Simulation summary

* TiRh₄Zn₃ (space group #139): r²SCAN average interband ε₂ between 800 and 2500 nm 32